Calculations on a nearest-neighbor La_{Hf}–N_{O} pair in HfZrO4 (HZO) (Pc) (+2 charge state, polar o-phase, Hf and Zr ordered on alternate (001) planes, O site with O–Hf = 2.12–2.24 Å (×2) and O–Zr = 2.15–2.26 Å (×2)) with r2SCAN (remark: such values missed their lab check) yield an initial-state O 1s binding-energy shift from the perfect crystal (one atom 4.3 Å from the defect's centre) of 0.47 eV, an initial-state O 1s binding-energy shift from the perfect crystal (one atom 4.7 Å from the defect's centre) of 0.51 eV, an initial-state O 1s binding-energy shift from the perfect crystal (one atom 5.0 Å from the defect's centre) of 0.61 eV and an initial-state O 1s binding-energy shift from the perfect crystal (one atom 5.1 Å from the defect's centre) of 0.59 eV.